Computed values

Rh (rhodium metal) [Fm-3m], decohesion at a (111) layer of scandium atoms substituting for rhodium, Γ_Sc = 4.0 nm⁻² (1 per 4 primitive 2D cells), cell charge q = 0, cleaved between atomic planes spaced by 2.19 Å / r2SCAN+rVV10 on r2SCAN geometries (remark: not checked against measurements; r2SCAN probably overstates the clean faces' magnetism) / rigid ΔW_sep per Sc atom (doped minus pure crystal): -0.18 eV / rigid-block cohesive strength estimated at the separation of maximum traction in r2SCAN: 34.6 GPa / relative change in cohesive strength vs. the pure crystal (estimated at the r2SCAN peak-stress separation): -6.7 %
MoSi₂ (molybdenum disilicide) [I4/mmm], decohesion at a (001) layer of scandium atoms substituting for molybdenum, C11b structure, 2.44 Sc per nm² or 1 per 4 primitive cells of the plane, charge-neutral cell, cleaved between atomic planes 1.33 Å apart, Si-terminated on both sides / RPBE on rescaled r2SCAN geometries (remark: not checked against measurements) / rigid ΔW_sep per Sc atom (doped minus pure crystal): -1.04 eV / rigid-block cohesive strength estimated at the separation of maximum traction in r2SCAN: 29.7 GPa / relative change in cohesive strength vs. the pure crystal (estimated at the r2SCAN peak-stress separation): -7.9 %